Calculated properties

DFT (LDA) gives rhombohedral Fe₂Co₄PbSi (iron cobalt lead silicide) [R3̄m] a density of states within about 0.2 eV of the Fermi level of 0.683 states/eV per atom, a spin polarisation near the Fermi level of -23.87 % and a largest spin moment on one atom of 2.612 μB.

DFT-PBEsol gives InGaSe3 [R-3] (remark: doubtful) a density of states within about 0.2 eV of the Fermi level of 0.035 states/eV per atom.

r²SCAN+rVV10 predicts that trigonal HfC (hafnium carbide) [P3m1] has a density of states within about 0.2 eV of the Fermi level of 0.337 states/eV per atom.

DFT-PBEsol predicts that tetragonal PtNiCo₂ intermetallic [P4mm] has a density of states within about 0.2 eV of the Fermi level of 1.165 states/eV per atom, a mean Fermi velocity of 2.200 10⁵ m/s, a spin polarisation near the Fermi level of -74.98 %, a largest spin moment on one atom of 1.844 μB, a Drude plasma energy (mean over directions) of 5.260 eV and a Drude plasma energy (in the basal plane) of 5.053 eV.

DFT-PBEsol gives trigonal NbW₂ intermetallic [P3̄m1] a density of states within about 0.2 eV of the Fermi level of 0.443 states/eV per atom, a mean Fermi velocity of 8.202 10⁵ m/s, a Drude plasma energy (mean over directions) of 7.772 eV, a Drude plasma energy (in the basal plane) of 7.825 eV, a Drude plasma energy (along c) of 7.666 eV and a resistivity times mean free path, ρλ (mean over directions) of 7.909 10⁻¹⁶ Ω m².

DFT-PBEsol predicts that a 2D sheet of HfNbS₄ (hafnium niobium sulfide) (+2.4% uniaxial strain along the shortest lattice vector) has a density of states within about 0.2 eV of the Fermi level of 0.395 states/eV per atom, an energy relative to the unstrained cell of 4.899 meV/atom and a uniaxial stress, positive in tension of 1.997 N/m.

In experiments on Au (Fm-3m), the shear modulus is 27 GPa (fcc), the Young's modulus is 81 GPa (fcc, 293 K), the C11 is 191 GPa (cubic, single crystal, 298 K, adiabatic) and the C12 is 157 GPa (fcc). DFT-r2SCAN gives Au [Fm-3m] a density of states within about 0.2 eV of the Fermi level of 0.271 states/eV per atom, a mean Fermi velocity of 14.23 10⁵ m/s, a shear modulus (Hill average) of 19.17 GPa, a Young's modulus (Hill average) of 55.24 GPa, an elastic constant C11 of 171.7 GPa and an elastic constant C12 of 148.9 GPa.

DFT (LDA) predicts that S [Pm-3m] has a density of states within about 0.2 eV of the Fermi level of 0.444 states/eV per atom.

DFT-PBEsol gives orthorhombic ordered In₀.₅Ga₀.₅Se₀.₂₅Te₀.₇₅ [Pmm2] (shear strain of +3% between the [001] and [100] directions) a density of states within about 0.2 eV of the Fermi level of 0.406 states/eV per atom, an energy relative to the unstrained cell of 2.357 meV/atom and a shear stress of 1.037 GPa.

DFT-PBE gives monoclinic CoIr₂NiSi₄ (cobalt iridium nickel silicide) [Pm] (at a pressure of 8 GPa) a density of states within about 0.2 eV of the Fermi level of 0.314 states/eV per atom.

DFT-PBE gives cubic Sn₃As₂ (tin arsenide) [Pn3̄m] (remark: doubtful: the k-mesh, or the interpolation on it, may be too coarse) a density of states within about 0.2 eV of the Fermi level of 0.281 states/eV per atom.

DFT-PBEsol gives InAlAs2 [P-3m1] a density of states within about 0.2 eV of the Fermi level of 0.372 states/eV per atom and a mean Fermi velocity of 6.648 10⁵ m/s.